{"formula": "CuInTe2 (copper indium telluride)", "sg": "Pmn21", "xc": "r2SCAN+rVV10", "mean on site force constant (Cu) [N/m]": 66, "mean on site force constant (In) [N/m]": 107, "mean on site force constant (Te) [N/m]": 115}
{"formula": "Ba2LaTaO6", "sg": "P21/c", "xc": "DFT-r2SCAN", "mean on site force constant (Ba) [N/m]": 88, "mean on site force constant (La) [N/m]": 212, "mean on site force constant (Ta) [N/m]": 431, "mean on site force constant (O) [N/m]": 149}